Computed values

## triclinic B₂Li₈O₇ (P1̄, no. 2)
HSE06 results
theoretical least direct gap: 6.37 eV

## Cs2Mn3Te4 (Ibam)
r²SCAN+rVV10 results
largest atomic moment: 4.32 μB
magnetisation: 0.00 T
lead of parallel spins over the best other order: -207 meV per magnetic atom

## rhombohedral PS₃TlZn₃ (R3m, no. 160)
r²SCAN+rVV10 results
net moment: 0.00 μB per atom

## PmSI (Pmmn)
rev-vdW-DF2 results
energy of formation: -1.82 eV per atom

## monoclinic K₄O₃Tl₂ (C2/m, no. 12)
r2SCAN results
density: 4.93 g/cm³
cohesive energy: 2.89 eV/atom

## tetragonal Cu₅Ga₁₂Gd₂ (I4/mmm, no. 139)
r²SCAN+rVV10 results
density: 7.70 g/cm³
energy above competing phases: 10 meV/atom
cohesive energy: 3.78 eV/atom
states at Fermi level: 0.26 per eV per atom

## orthorhombic Mn₃O₉Sr₄ (Imm2, no. 44)
r²SCAN+U results
theoretical least direct gap: 1.98 eV

## KBO2 (I-42d)
r2SCAN results
electronic permittivity by r2SCAN: 2.93

## Gd4Pt3Bi4 (P-43m)
r2SCAN results
net moment: 0.00 μB per atom

## triclinic BaGe₂Ni₂O₈ (P1̄, no. 2)
r2SCAN results
remark: the magnetic order is undecided
largest atomic moment: 0.86 μB
magnetisation: 0.00 T
lead of parallel spins over the best other order: -1 meV per magnetic atom

## cubic KSr₂Tl (Fm3̄m, no. 225)
r2SCAN results
density: 4.47 g/cm³
energy above competing phases: 133 meV/atom
cohesive energy: 1.80 eV/atom

## tetragonal LaSi₂YZn₂ (I4̄m2, no. 119), no spin
r2SCAN results
density: 5.47 g/cm³
cohesive energy: 4.06 eV/atom
states at Fermi level: 0.509 per eV per atom

## orthorhombic Fe₄Si₂Zr (Cmmm, no. 65)
r2SCAN results
largest atomic moment: 2.79 μB
magnetisation: 1.26 T
size of the spin polarisation at Fermi level: 17 %
lead of parallel spins over the best other order: 7 meV per magnetic atom

## trigonal As₂CaMg₂ (P3̄m1, no. 164)
r2SCAN results
energy of formation: -1.14 eV per atom

## trigonal O₆Ta₂Yb (P3̄1m, no. 162)
r2SCAN results
density: 8.89 g/cm³
energy above competing phases: 55 meV/atom
cohesive energy: 7.12 eV/atom

## cubic Ba₂NaO₆Pu (Fm3̄m, no. 225)
r2SCAN results
energy given off on taking up CO2: 1.60 eV per molecule
mass that the first step takes up as CO2: 10.4 %